Calculated properties

Crystal  Space group  Functional  Remark  Resistivity ρ at 300 K [μΩ-cm]
tetragonal MoTi5Sb2  P-4m2  DFT (PBEsol)  doubtful  121.2